Computed values

Crystal; Case; Functional; Remark; Result
amorphous phase of In-Ga-Zn-O with 3:1:2 cation stoichiometry; "O atom (bonded to 2 In and 1 Ga; 3.59 Å from the defect) at interstitial H (charge +1; as a hydroxyl; nearest metals Zn at 2.3 Å, Ga at 2.4 Å, Zn at 2.7 Å, In at 2.8 Å and Ga at 2.9 Å)"; HSE06 on r2SCAN geometries; "such values missed their lab check; a learned potential made the glass"; quadrupole coupling C_Q of ¹⁷O -3.47 MHz
amorphous In-Ga-Zn oxide (In:Ga:Zn = 3:1:1); "O atom (bonded to 1 In, 2 Ga and 1 Zn; 3.78 Å from the defect) at an O vacancy (charge 0; the missing O was bonded to 2 In and 1 Zn; nearest metals In at 1.7 Å, Zn at 1.8 Å, In at 1.9 Å, In at 3.3 Å and Zn at 3.3 Å)"; DFT (r2SCAN); "such values missed their lab check; a learned potential made the glass; it may ionize in a larger cell; includes a lasting rearrangement of the glass"; "quadrupole coupling C_Q of ¹⁷O -2.62 MHz; field-gradient asymmetry η 0.51"